crystal & space group & functional & result \\
\hline
Mn$_3$CaGe$_2$ & No. 194 & r2SCAN & interband part of Im ε(ω) at a photon energy of 0.5 eV 30; interband part of Im ε(ω) at a photon energy of 0.75 eV 16; interband part of Im ε(ω) at a photon energy of 1 eV 16; interband part of Im ε(ω) at a photon energy of 1.25 eV 16; interband part of Im ε(ω) at a photon energy of 1.5 eV 14; interband part of Im ε(ω) at a photon energy of 2 eV 12 \\
TaSi & No. 198 & r2SCAN & interband part of Im ε(ω) at a photon energy of 3 eV 14; interband part of Im ε(ω) at a photon energy of 5 eV 12 \\
Bi$_3$Nb$_{12}$Sb & No. 47 & r2SCAN & interband part of Im ε(ω) at a photon energy of 3 eV 23; interband part of Im ε(ω) at a photon energy of 5 eV 9.4 \\
AuPt$_3$La$_2$Ge$_4$ & No. 115 & r2SCAN & interband part of Im ε(ω) at a photon energy of 0.5 eV 52; interband part of Im ε(ω) at a photon energy of 0.75 eV 34; interband part of Im ε(ω) at a photon energy of 1 eV 22; interband part of Im ε(ω) at a photon energy of 1.25 eV 20; interband part of Im ε(ω) at a photon energy of 1.5 eV 17; interband part of Im ε(ω) at a photon energy of 2 eV 14 \\
Dy2Ni12P7 & P-6 & r2SCAN & interband part of Im ε(ω) at a photon energy of 3 eV 11; interband part of Im ε(ω) at a photon energy of 5 eV 7.0 \\
Zn$_8$Pt$_4$Ca & No. 139 & r2SCAN & interband part of Im ε(ω) at a photon energy of 3 eV 6.9; interband part of Im ε(ω) at a photon energy of 5 eV 6.4 \\
SnY$_4$S$_2$ & No. 63 & r2SCAN+rVV10 & interband part of Im ε(ω) at a photon energy of 0.5 eV 41; interband part of Im ε(ω) at a photon energy of 0.75 eV 36; interband part of Im ε(ω) at a photon energy of 1 eV 21; interband part of Im ε(ω) at a photon energy of 1.25 eV 13; interband part of Im ε(ω) at a photon energy of 1.5 eV 10; interband part of Im ε(ω) at a photon energy of 2 eV 11 \\
Ru$_2$Ba$_2$Ge$_2$N & No. 12 & r2SCAN & interband part of Im ε(ω) at a photon energy of 0.5 eV 26; interband part of Im ε(ω) at a photon energy of 0.75 eV 21; interband part of Im ε(ω) at a photon energy of 1 eV 20; interband part of Im ε(ω) at a photon energy of 1.25 eV 18; interband part of Im ε(ω) at a photon energy of 1.5 eV 16; interband part of Im ε(ω) at a photon energy of 2 eV 11 \\
Bi$_2$Pd$_5$Ca & No. 71 & r2SCAN & interband part of Im ε(ω) at a photon energy of 3 eV 11; interband part of Im ε(ω) at a photon energy of 5 eV 6.8 \\
Tm3Rh3Ga8 & Immm & r2SCAN & interband part of Im ε(ω) at a photon energy of 0.5 eV 58; interband part of Im ε(ω) at a photon energy of 0.75 eV 43; interband part of Im ε(ω) at a photon energy of 1 eV 36; interband part of Im ε(ω) at a photon energy of 1.25 eV 26; interband part of Im ε(ω) at a photon energy of 1.5 eV 21; interband part of Im ε(ω) at a photon energy of 2 eV 22 \\
ZnPt$_3$SrB & No. 191 & r2SCAN & interband part of Im ε(ω) at a photon energy of 0.5 eV 33; interband part of Im ε(ω) at a photon energy of 0.75 eV 34; interband part of Im ε(ω) at a photon energy of 1 eV 36; interband part of Im ε(ω) at a photon energy of 1.25 eV 28; interband part of Im ε(ω) at a photon energy of 1.5 eV 19; interband part of Im ε(ω) at a photon energy of 2 eV 16 \\
In$_2$Pd$_2$Mg & No. 127 & r2SCAN & interband part of Im ε(ω) at a photon energy of 3 eV 9.4; interband part of Im ε(ω) at a photon energy of 5 eV 6.3 \\
Y5Pt6 & Cmmm & r2SCAN & interband part of Im ε(ω) at a photon energy of 0.5 eV 43; interband part of Im ε(ω) at a photon energy of 0.75 eV 38; interband part of Im ε(ω) at a photon energy of 1 eV 27; interband part of Im ε(ω) at a photon energy of 1.25 eV 21; interband part of Im ε(ω) at a photon energy of 1.5 eV 17; interband part of Im ε(ω) at a photon energy of 2 eV 15 \\
Au$_4$AgBa$_2$Si$_3$ & No. 115 & r2SCAN & interband part of Im ε(ω) at a photon energy of 0.5 eV 68; interband part of Im ε(ω) at a photon energy of 0.75 eV 30; interband part of Im ε(ω) at a photon energy of 1 eV 20; interband part of Im ε(ω) at a photon energy of 1.25 eV 17; interband part of Im ε(ω) at a photon energy of 1.5 eV 15; interband part of Im ε(ω) at a photon energy of 2 eV 18 \\
Heusler SnTiCo$_2$ & No. 225 & r2SCAN & interband part of Im ε(ω) at a photon energy of 3 eV 19; interband part of Im ε(ω) at a photon energy of 5 eV 9.9 \\
PtMnSi & No. 187 & r2SCAN & interband part of Im ε(ω) at a photon energy of 3 eV 13; interband part of Im ε(ω) at a photon energy of 5 eV 9.1 \\
RhNb$_{14}$Ta & No. 65 & r2SCAN & interband part of Im ε(ω) at a photon energy of 0.5 eV 107; interband part of Im ε(ω) at a photon energy of 0.75 eV 46; interband part of Im ε(ω) at a photon energy of 1 eV 40; interband part of Im ε(ω) at a photon energy of 1.25 eV 33; interband part of Im ε(ω) at a photon energy of 1.5 eV 26; interband part of Im ε(ω) at a photon energy of 2 eV 23 \\
Ca2Pt3AuSn4 & P-4m2 & r2SCAN & interband part of Im ε(ω) at a photon energy of 3 eV 5.8; interband part of Im ε(ω) at a photon energy of 5 eV 6.9 \\
GaZn & No. 63 & r2SCAN & interband part of Im ε(ω) at a photon energy of 0.5 eV 122; interband part of Im ε(ω) at a photon energy of 0.75 eV 79; interband part of Im ε(ω) at a photon energy of 1 eV 57; interband part of Im ε(ω) at a photon energy of 1.25 eV 54; interband part of Im ε(ω) at a photon energy of 1.5 eV 65; interband part of Im ε(ω) at a photon energy of 2 eV 38 \\
In$_2$Rh$_2$Mg & No. 74 & r2SCAN & interband part of Im ε(ω) at a photon energy of 3 eV 8.3; interband part of Im ε(ω) at a photon energy of 5 eV 7.7 \\
Al$_3$Ir$_2$Ba & No. 63 & r2SCAN & interband part of Im ε(ω) at a photon energy of 3 eV 8.2; interband part of Im ε(ω) at a photon energy of 5 eV 8.1 \\
Al$_2$RuNi & No. 225 & r2SCAN & interband part of Im ε(ω) at a photon energy of 3 eV 11; interband part of Im ε(ω) at a photon energy of 5 eV 5.0 \\
Ga$_2$AuZr$_2$ & No. 127 & r2SCAN & interband part of Im ε(ω) at a photon energy of 3 eV 17; interband part of Im ε(ω) at a photon energy of 5 eV 10 \\
Tb$_{10}$B$_2$Br$_{15}$ & No. 2 & r2SCAN+rVV10 & interband part of Im ε(ω) at a photon energy of 0.5 eV 6.5; interband part of Im ε(ω) at a photon energy of 0.75 eV 12; interband part of Im ε(ω) at a photon energy of 1 eV 4.3; interband part of Im ε(ω) at a photon energy of 1.25 eV 4.6; interband part of Im ε(ω) at a photon energy of 1.5 eV 3.5; interband part of Im ε(ω) at a photon energy of 2 eV 4.2 \\